First-principles data

With r2SCAN, we obtain for BO5PSr (P3_121, no. 152) a Raman shift of the strongest line of 959 1/cm, a % of total integrated Raman intensity in the dominant peak of 14, a Raman efficiency (strongest line) of 16 ×10⁻⁹ per cm per sr, a Raman efficiency summed over all modes of 110 ×10⁻⁹ per cm per sr and a mean ε∞ of 2.72. Calculations on CaOSZn (Cmc2_1, no. 36) with r2SCAN yield a Raman shift of the strongest line of 100 1/cm, a % of total integrated Raman intensity in the dominant peak of 18, a Raman efficiency (strongest line) of 25 ×10⁻⁹ per cm per sr, a Raman efficiency summed over all modes of 140 ×10⁻⁹ per cm per sr and a mean ε∞ of 4.31. Calculations on In2Se3 (Cc, no. 9) with r²SCAN+rVV10 and r²SCAN yield a Raman shift of the strongest line of 140 1/cm, a % of total integrated Raman intensity in the dominant peak of 51, a Raman efficiency (strongest line) of 7400 ×10⁻⁹ per cm per sr, a Raman efficiency summed over all modes of 15000 ×10⁻⁹ per cm per sr and a mean ε∞ of 7.01. Experimentally, In2Se3 (phase not stated) has an electronic permittivity of 9.53. Calculations on O4SiZn2-II with r2SCAN yield a Raman shift of the strongest line of 859 1/cm, a % of total integrated Raman intensity in the dominant peak of 62, a Raman efficiency (strongest line) of 32 ×10⁻⁹ per cm per sr, a Raman efficiency summed over all modes of 52 ×10⁻⁹ per cm per sr and a mean ε∞ of 3.22. Calculations on BeSe4Zn3 (I-42m, no. 121) with r2SCAN yield a Raman shift of the strongest line of 111 1/cm, a % of total integrated Raman intensity in the dominant peak of 21, a Raman efficiency (strongest line) of 120 ×10⁻⁹ per cm per sr, a Raman efficiency summed over all modes of 560 ×10⁻⁹ per cm per sr and a mean ε∞ of 6.18. With r²SCAN+U+rVV10 and r²SCAN+U and r²SCAN, we obtain for O1-NiO2 (P-3m1) a Raman shift of the strongest line of 546 1/cm, a % of total integrated Raman intensity in the dominant peak of 51, a Raman efficiency (strongest line) of 4500 ×10⁻⁹ per cm per sr, a Raman efficiency summed over all modes of 8900 ×10⁻⁹ per cm per sr and a mean ε∞ of 9.81. Calculations on Al2BiLaO6 (Imm2, no. 44) with r2SCAN yield a Raman shift of the strongest line of 118 1/cm, a % of total integrated Raman intensity in the dominant peak of 25, a Raman efficiency (strongest line) of 410 ×10⁻⁹ per cm per sr, a Raman efficiency summed over all modes of 1700 ×10⁻⁹ per cm per sr and a mean ε∞ of 4.96. With r2SCAN, we obtain for half-Heusler ZrNiSn (F-43m) a Raman shift of the strongest line of 226 1/cm, a % of total integrated Raman intensity in the dominant peak of 67, a Raman efficiency (strongest line) of 4000 ×10⁻⁹ per cm per sr, a Raman efficiency summed over all modes of 6000 ×10⁻⁹ per cm per sr and a mean ε∞ of 19.31. Calculations on rhombohedral BaO3Ti with r2SCAN yield a Raman shift of the strongest line of 303 1/cm, a % of total integrated Raman intensity in the dominant peak of 41, a Raman efficiency (strongest line) of 2400 ×10⁻⁹ per cm per sr, a Raman efficiency summed over all modes of 5800 ×10⁻⁹ per cm per sr and a mean ε∞ of 5.25. Measurements on BaO3Ti (P4mm) find an electronic permittivity of 5.8 (from n squared). Calculations on H2LiO3P (Pna2_1, no. 33) with r2SCAN yield a Raman shift of the strongest line of 2505 1/cm, a % of total integrated Raman intensity in the dominant peak of 24, a Raman efficiency (strongest line) of 63 ×10⁻⁹ per cm per sr, a Raman efficiency summed over all modes of 270 ×10⁻⁹ per cm per sr and a mean ε∞ of 2.33. Calculations on huntite-type B4Ga3O12Y with r2SCAN yield a Raman shift of the strongest line of 375 1/cm, a % of total integrated Raman intensity in the dominant peak of 18, a Raman efficiency (strongest line) of 8.4 ×10⁻⁹ per cm per sr, a Raman efficiency summed over all modes of 45 ×10⁻⁹ per cm per sr and a mean ε∞ of 3.33. With r²SCAN+rVV10 and r²SCAN, we obtain for ordered Sr0.5Ca0.5P (P-62m, no. 189) a Raman shift of the strongest line of 212 1/cm, a % of total integrated Raman intensity in the dominant peak of 23, a Raman efficiency (strongest line) of 500 ×10⁻⁹ per cm per sr, a Raman efficiency summed over all modes of 2100 ×10⁻⁹ per cm per sr and a mean ε∞ of 6.88. With r2SCAN, we obtain for As4BeCdSi2 (I-4, no. 82) a Raman shift of the strongest line of 189 1/cm, a % of total integrated Raman intensity in the dominant peak of 27, a Raman efficiency (strongest line) of 2700 ×10⁻⁹ per cm per sr, a Raman efficiency summed over all modes of 10000 ×10⁻⁹ per cm per sr and a mean ε∞ of 10.69. With r²SCAN+rVV10 and r²SCAN, we obtain for CdSbP (C2) a Raman shift of the strongest line of 170 1/cm, a % of total integrated Raman intensity in the dominant peak of 65, a Raman efficiency (strongest line) of 310000 ×10⁻⁹ per cm per sr, a Raman efficiency summed over all modes of 480000 ×10⁻⁹ per cm per sr and a mean ε∞ of 15.68. Calculations on GeN2OSi (P2_1, no. 4) with r2SCAN yield a Raman shift of the strongest line of 226 1/cm, a % of total integrated Raman intensity in the dominant peak of 34, a Raman efficiency (strongest line) of 100 ×10⁻⁹ per cm per sr, a Raman efficiency summed over all modes of 300 ×10⁻⁹ per cm per sr and a mean ε∞ of 3.48. With r2SCAN, we obtain for FNbO2 (Ima2, no. 46) a Raman shift of the strongest line of 202 1/cm, a % of total integrated Raman intensity in the dominant peak of 29, a Raman efficiency (strongest line) of 2200 ×10⁻⁹ per cm per sr, a Raman efficiency summed over all modes of 7800 ×10⁻⁹ per cm per sr and a mean ε∞ of 4.23.